Formula  Symmetry  System  Method  Result
CaSmAlO4  I4mm  temperature: 300  HSE06  lattice thermal conductivity along the most conductive direction at 300 K from the Boltzmann transport equation with HSE06 6.61 W/(m·K); mean phonon thermal conductivity κph at 300 K for isotopically pure material (Boltzmann transport, HSE06) 6.22 W/(m·K); four-phonon scattering fraction for heat-carrying phonons at 300 K (BTE, HSE06) 11.9 %; cutoff MFP giving half of the total lattice thermal conductivity at 300 K by the BTE with the HSE06 hybrid functional 18.4 nm; lattice thermal conductivity along the a axis at 300 K from the Boltzmann transport equation with HSE06 6.61 W/(m·K); BTE-calculated LTC along the b axis at 300 K using HSE06 6.61 W/(m·K)
Al2TeSe4  I4/m  -  HSE06  lattice thermal conductivity along the most conductive direction at 300 K from the Boltzmann transport equation with HSE06 5.14 W/(m·K)
CuHg2GaS4  I-4  -  HSE06  lattice thermal conductivity along the most conductive direction at 300 K from the Boltzmann transport equation with HSE06 1.47 W/(m·K)
MgHgTe2  I-42d  temperature: 300  HSE06  lattice thermal conductivity along the most conductive direction at 300 K from the Boltzmann transport equation with HSE06 1.20 W/(m·K); mean phonon thermal conductivity κph at 300 K for isotopically pure material (Boltzmann transport, HSE06) 1.21 W/(m·K); four-phonon scattering fraction for heat-carrying phonons at 300 K (BTE, HSE06) 25.0 %; cutoff MFP giving half of the total lattice thermal conductivity at 300 K by the BTE with the HSE06 hybrid functional 91.2 nm; lattice thermal conductivity along the a axis at 300 K from the Boltzmann transport equation with HSE06 1.20 W/(m·K); BTE-calculated LTC along the b axis at 300 K using HSE06 1.20 W/(m·K)